Calculated properties

ThNa2F6 in P321, trigonal | DFT (r2SCAN) | density: 5.56 g/cm^3 | energy above the lowest-energy combination of other phases: -33 meV atom⁻¹ | cohesive energy (E_coh): 5.31 eV per atom
CdAlSbTe in R3m, no spin | r²SCANh | density: 4.91 g/cm^3